Simulation summary

ZB GaAs, Bi replacing As (BiAs), charge state 0, 1×10²⁰ defects per cm³; PBEsol (partly with r²SCAN force constants) + T-matrix and Boltzmann transport (remark: the same calculation in r2SCAN missed its lab check); lattice contribution to thermal conductivity at 300 K including boundary scattering with L_b = 20 nm: 4.95 W/(m K); lattice contribution to thermal conductivity at 300 K including boundary scattering with L_b = 100 nm: 9.16 W/(m K); lattice contribution to thermal conductivity at 300 K including boundary scattering with L_b = 1000 nm: 14.7 W/(m K)
beta-Ga2O3 (C2/m), O vacancy, 3-coordinated O site next to two Ga_tet, net charge +2, [defect] = 1x10^20 cm^-3, free-carrier scattering not included, orientational average; HSE06 (partly with r²SCAN force constants) + T-matrix and Boltzmann transport (remark: the same calculation in r2SCAN missed its lab check on dopants that give free carriers; the defect's scattering is probably a little low; a lower structure may have been missed; this charge state may not be the stable one); lattice contribution to thermal conductivity at 300 K including boundary scattering with L_b = 20 nm: 4.61 W/(m K); lattice contribution to thermal conductivity at 300 K including boundary scattering with L_b = 100 nm: 6.81 W/(m K); lattice contribution to thermal conductivity at 300 K including boundary scattering with L_b = 1000 nm: 9.93 W/(m K)
zinc-blende AlP, B replacing P (BP), 1E20 defects/cc, defect charge -2, free-carrier scattering off; HSE06 (partly with r²SCAN force constants) + T-matrix and Boltzmann transport (remark: the same calculation in r2SCAN missed its lab check on dopants that give free carriers); κ_L (300 K, defect mass perturbation only): 89.3 W/(m K)
β-SiC, W replacing C (WC), 1×10²⁰ cm⁻³ defects in the +2 charge state, W displaced from the lattice site on relaxation, without phonon–carrier scattering; HSE06 (partly with r²SCAN force constants) + T-matrix and Boltzmann transport (remark: the same calculation in r2SCAN missed its lab check on dopants that give free carriers; may not be converged in the phonon mesh; from a small supercell, whose images affect the defect strongly); κ_L (300 K, defect mass perturbation only): 171 W/(m K)
rhombohedral ZnInGaO4 (R3m, #160), substitutional erbium impurity at the indium site, ordered model, neutral, 1e20 defects/cm³; HSE06 (partly with r²SCAN force constants) + T-matrix and Boltzmann transport (remark: the same calculation in r2SCAN missed its lab check; the real, disordered material conducts heat much less well); κ_L (⊥ c, 300 K): 25.0 W/(m K); c-axis lattice thermal conductivity κ_L at 300 K: 17.7 W/(m K)
beta-Si3N4 (P63/m), Li on Si's site, charge -3, no free-carrier scattering, 1e20 defects/cm³, averaged over directions; PBEsol (partly with r²SCAN force constants) + T-matrix and Boltzmann transport (remark: the same calculation in r2SCAN missed its lab check on dopants that give free carriers; the defect's scattering is probably a little low; this method makes the pure crystal's conductivity far too high); lattice contribution to thermal conductivity at 300 K including boundary scattering with L_b = 20 nm: 16.3 W/(m K); lattice contribution to thermal conductivity at 300 K including boundary scattering with L_b = 100 nm: 31.1 W/(m K); lattice contribution to thermal conductivity at 300 K including boundary scattering with L_b = 1000 nm: 56.2 W/(m K)
diamond cubic Si, substitutional Li atom (LiSi), defect conc. 1E20/cm3, q = -1, 2 unpaired e⁻, excl. free-carrier scattering; HSE06 (partly with r²SCAN force constants) + T-matrix and Boltzmann transport (remark: the same calculation in r2SCAN missed its lab check on dopants that give free carriers; leaves out scattering by the defect's spin or reorientation; rough, as its electronic state depends on the k-points; rough, as an atom is too loosely held to be harmonic); κ_L (300 K, defect mass perturbation only): 147 W/(m K); lattice thermal conductivity at 300 K with defect scattering from force-constant changes only: 42.6 W/(m K)
cubic diamond (C), substitutional Rh atom (RhC), 1E20 defects/cc, defect charge +1, free-carrier scattering off; r²SCAN + T-matrix and Boltzmann transport (remark: this method missed its lab check on dopants that give free carriers); κ_L (300 K, defect mass perturbation only): 544 W/(m K); lattice thermal conductivity at 300 K with defect scattering from force-constant changes only: 994 W/(m K)
corundum (Al2O3), interstitial H (H_i), charge state +1, free-carrier scattering neglected, defect concentration 1 × 10²⁰ cm⁻³, directionally averaged; PBEsol (partly with r²SCAN force constants) + T-matrix and Boltzmann transport (remark: the same calculation in r2SCAN missed its lab check on dopants that give free carriers; the defect's scattering is probably a little low); κ_L (300 K, massless defect, IFC perturbation only): 33.7 W/(m K)
alpha-Ge, interstitial C (C_i), q = +1, 1 unpaired spin, defect density 1e20 cm⁻³, without phonon-carrier scattering; PBEsol (partly with r²SCAN force constants) + T-matrix and Boltzmann transport (remark: the same calculation in r2SCAN missed its lab check on dopants that give free carriers; leaves out scattering by the defect's spin or reorientation; rough, as its electronic state depends on the k-points; the host's gap nearly or wholly closes in this functional; the force constants are rough; sensitive to a small gap between the defect's levels); lattice contribution to thermal conductivity at 300 K including boundary scattering with L_b = 20 nm: 5.62 W/(m K); lattice contribution to thermal conductivity at 300 K including boundary scattering with L_b = 100 nm: 9.88 W/(m K); lattice contribution to thermal conductivity at 300 K including boundary scattering with L_b = 1000 nm: 15.3 W/(m K)
wurtzite GaN (P63mc), Co replacing Ga (CoGa), defect conc. 1E20/cm3, q = -1, 3 unpaired e⁻, directional avg., excl. free-carrier scattering; HSE06 (partly with r²SCAN force constants) + T-matrix and Boltzmann transport (remark: the same calculation in r2SCAN missed its lab check on dopants that give free carriers; leaves out scattering by the defect's spin or reorientation); κ_L (300 K, defect mass perturbation only): 227 W/(m K)
c-In2O3, N replacing O (NO), charge state +3, 2 unpaired electrons, off-center N, free-carrier scattering neglected, defect concentration 1 × 10²⁰ cm⁻³; r²SCAN + T-matrix and Boltzmann transport (remark: this method missed its lab check on dopants that give free carriers; leaves out scattering by the defect's spin or reorientation; rough, as an atom is too loosely held to be harmonic); κ_L (300 K, defect mass perturbation only): 13.4 W/(m K)
zinc-blende BP, interstitial Mg (Mg_i), 1E20 defects/cc, defect charge +2, free-carrier scattering off; HSE06 (partly with r²SCAN force constants) + T-matrix and Boltzmann transport (remark: the same calculation in r2SCAN missed its lab check on dopants that give free carriers; from a small supercell, whose images affect the defect strongly); κ_L (300 K, massless defect, IFC perturbation only): 319 W/(m K)
zinc-blende BN, interstitial Na (Na_i), 1E20 defects/cc, defect charge +1, free-carrier scattering off; r²SCAN + T-matrix and Boltzmann transport (remark: this method missed its lab check on dopants that give free carriers; the defect's scattering is probably a little low); lattice contribution to thermal conductivity at 300 K including boundary scattering with L_b = 20 nm: 48.0 W/(m K); lattice contribution to thermal conductivity at 300 K including boundary scattering with L_b = 100 nm: 99.6 W/(m K); lattice contribution to thermal conductivity at 300 K including boundary scattering with L_b = 1000 nm: 170 W/(m K)
zinc-blende InP, Pb replacing In (PbIn), 1E20 defects/cc, defect charge +1, free-carrier scattering off; HSE06 (partly with r²SCAN force constants) + T-matrix and Boltzmann transport (remark: the same calculation in r2SCAN missed its lab check on dopants that give free carriers; the defect's scattering is probably a little low); lattice contribution to thermal conductivity at 300 K including boundary scattering with L_b = 20 nm: 4.17 W/(m K); lattice contribution to thermal conductivity at 300 K including boundary scattering with L_b = 100 nm: 9.71 W/(m K); lattice contribution to thermal conductivity at 300 K including boundary scattering with L_b = 1000 nm: 19.4 W/(m K)
cubic BAs, Se replacing As (SeAs), 1E20 defects/cc, defect charge +1, free-carrier scattering off; PBEsol (partly with r²SCAN force constants) + T-matrix and Boltzmann transport (remark: the same calculation in r2SCAN missed its lab check on dopants that give free carriers); lattice contribution to thermal conductivity at 300 K including boundary scattering with L_b = 20 nm: 23.6 W/(m K); lattice contribution to thermal conductivity at 300 K including boundary scattering with L_b = 100 nm: 98.5 W/(m K); lattice contribution to thermal conductivity at 300 K including boundary scattering with L_b = 1000 nm: 417 W/(m K)
2H-AlN, Li replacing Al (LiAl), charge state -2, free-carrier scattering neglected, defect concentration 1 × 10²⁰ cm⁻³, directionally averaged; HSE06 (partly with r²SCAN force constants) + T-matrix and Boltzmann transport (remark: the same calculation in r2SCAN missed its lab check on dopants that give free carriers); κ_L (300 K, defect mass perturbation only): 282 W/(m K)
zinc-blende GaP (F-43m), W on Ga's site, charge -1, no free-carrier scattering, 1e20 defects/cm³; HSE06 (partly with r²SCAN force constants) + T-matrix and Boltzmann transport (remark: the same calculation in r2SCAN missed its lab check on dopants that give free carriers; the defect's scattering is probably a little low; from a small supercell, whose images affect the defect strongly); lattice contribution to thermal conductivity at 300 K including boundary scattering with L_b = 20 nm: 6.60 W/(m K); lattice contribution to thermal conductivity at 300 K including boundary scattering with L_b = 100 nm: 14.0 W/(m K); lattice contribution to thermal conductivity at 300 K including boundary scattering with L_b = 1000 nm: 25.9 W/(m K)
MgO (Fm-3m), H replacing O (HO), charge state +1, free-carrier scattering neglected; PBEsol (partly with r²SCAN force constants) + T-matrix and Boltzmann transport (remark: the same calculation in r2SCAN missed its lab check on dopants that give free carriers; the defect's scattering is probably a little low); lattice thermal conductivity κ_L (300 K, 1e17 defects/cm³): 54.2 W/(m K); k_L (300 K, defect conc. 1e18 cm⁻³): 54.2 W/(m K); lattice thermal conductivity κ_l (300 K, 1e19 defects/cm³): 53.6 W/(m K); κ_L at 300 K with 1 × 10²⁰ defects/cm³: 48.6 W/(m K); lattice thermal conductivity at 300 K for a defect concentration of 1 × 10²¹ cm⁻³: 31.3 W/(m K)
B4 ZnO, Ca replacing Zn (CaZn), charge state 0, 1×10²⁰ defects per cm³; PBEsol (partly with r²SCAN force constants) + T-matrix and Boltzmann transport (remark: the same calculation in r2SCAN missed its lab check); κ_L (⊥ c, 300 K): 37.7 W/(m K); c-axis lattice thermal conductivity κ_L at 300 K: 38.1 W/(m K)